## NiP8 (#8)
r2SCAN+rVV10 results
theoretical density: 3.24 g/cm^3
cohesive energy: 3.80 eV atom⁻¹
density of states at the Fermi level: 0.02 per eV per atom

## Ag4TeS7 (R3)
DFT-r2SCAN results
theoretical density: 5.15 g/cm^3
energy above the lowest-energy combination of other phases: 29 meV per atom
cohesive energy: 2.92 eV atom⁻¹
density of states at the Fermi level: 0.48 per eV per atom

## SrRa2Br6 (#189)
r2SCAN+rVV10 results
theoretical density: 5.64 g/cm^3
energy above the lowest-energy combination of other phases: -4 meV per atom
cohesive energy: 4.06 eV atom⁻¹

## NbTaSe4S2 (#6)
r2SCAN+rVV10 results
theoretical density: 6.68 g/cm^3
energy above the lowest-energy combination of other phases: 34 meV per atom
cohesive energy: 4.83 eV atom⁻¹
density of states at the Fermi level: 0.29 per eV per atom